DFT results

Calculations on the initial uptake of bis(ethylcyclopentadienyl)ruthenium after the inhibitor butanethiol (100 Pa; a layer with a one-molecule gap in each cell wherever it stays) on wurtzite CoO(0001) with 5.7 bridging OH per nm² (a model of cobalt's native oxide) versus methylated amorphous SiO2 (a model of SiOCH), with 2.8 Si-CH3 and 1.4 OH per nm² (P<sub>prec</sub> = 10 Pa) with transition-state theory on r2SCAN+rVV10 (no better than guessing on published processes) (remark: this method missed its lab check on sticking probabilities; first steps on ideal surfaces, not a film's selectivity; one patch of a glass that a learned potential made; the limits are for a further step that takes 1 s or no time; the slab may have a lower form; this approach missed its lab check on selectivity; uptake on SiOCH may be too high; uptake on oxidised Co may be too low) yield a lower bound on log₁₀(r_Co,ox/r_SiOCH) for oxidized Co at 150 °C of -16.6 and an upper bound of the log10 uptake-rate ratio of oxidised Co to SiOCH at 150 °C of -12.7.